* VSn₂/diamond(001) metal-semiconductor junction: r2SCAN with HSE06 band edges (remark: this method failed its lab check) electron barrier 4.31 eV, hole barrier 0.99 eV
* P21/m HfTe3(001) on Fd-3m Ge(100): r2SCAN+rVV10 with HSE06 band edges (remark: this method failed a lab check: a barrier's change between two metals on one substrate) electron barrier 0.70 eV, hole barrier -0.02 eV
* amorphous Ta0.6Hf0.4O2.3 on monolayer WS2: r2SCAN with hybrid band edges (remark: a learned potential made the glass; this method failed its lab check) electron barrier 1.111 eV, hole barrier 2.431 eV
* film of rhombohedral Ni₃Se₂(011̄2) on tetragonal CdGeAs₂(101): r2SCAN+rVV10 with HSE06 band edges (remark: this method failed a lab check: a barrier's change between two metals on one substrate) electron barrier 0.17 eV, hole barrier 0.28 eV